With r2SCAN, we obtain for defect complex of an oxygen vacancy and an added nitrogen atom near the a-Al2O3/a-InGaZnO4 heterointerface (d_int = 5.1 Å (in a-Al2O3, from interface #1)) (remark: one site in one model; a nearby site is lower; a lower state of another sort isn't counted; a lower structure may be missing; not checked against measurements) a dissociation energy for release of a free N atom, E_F = E_VBM of a-InGaZnO4 of 1.68 eV, an E_b(N) at E_F = midgap of a-InGaZnO4 (vs. free N atom, E_b > 0 means bound) of 2.65 eV and an energy gain on capture of a free N atom (positive if bound), Fermi level at the a-InGaZnO4 conduction band minimum of 4.34 eV.

With HISS, we obtain for an O vacancy with added N near the interface of amorphous HfO2 on amorphous InGaZn4O7 (2.7 Å into the amorphous InGaZn4O7 from interface 1) (remark: one site in one model; not checked against measurements) a N binding energy at fixed charge state q = +1 (free-atom reference, positive = bound) of 3.40 eV and a N binding energy at fixed charge state q = 0 (free-atom reference, positive = bound) of 4.35 eV.